| compound | symmetry | theory | electron band mass [m_e] |
|---|---|---|---|
| Br6Cu2Th | P-31m | HSE06+D3(BJ) | 0.45 |
| Hg2S3Se2TeZn4 | C2 | r2SCAN meta-GGA | 0.10 |